DFT results

1. HCOOH* → CHOH* + O* step on the (0001) facet of Ru precovered with 1.3 hfac per nm², 1.59 nm² cell, hfac: hexafluoroacetylacetonate: rev-vdW-DF2 (remark: this method missed its lab check on clean surfaces' barriers; the clean surface's cell may differ in width) ΔETS relative to the clean surface (gas-phase reference for both) 0.05 eV
2. H2* → 2 H* on Cp-precovered Rh(211) (2.2 Cp/nm²), surface cell area 1.78 nm²: optB88-vdW//rev-vdW-DF2 (remark: the same calculation in rev-vdW-DF2 missed its lab check on clean surfaces' barriers; the layer rearranges into a higher form than its reference, and a lower one may exist; the clean surface's cell may differ in width) ΔETS relative to the clean surface (gas-phase reference for both) 0.70 eV
3. the reaction Ir(EtCp)(cod)* → Ir(EtCp)* + cod* on Ir(211) precovered with 1.1 (EtCp) per nm², 1.82 nm² cell, cod: 1,5-cyclooctadiene: RPBE//rev-vdW-DF2 (remark: the layer rearranges into a higher form than its reference, and a lower one may exist; close to its periodic image, so may depend on the cell's size; the search may have missed a lower arrangement of the layer; the clean surface was searched harder than the layer; only an estimate, as no saddle converged) ΔETS relative to the clean surface (gas-phase reference for both) 1.04 eV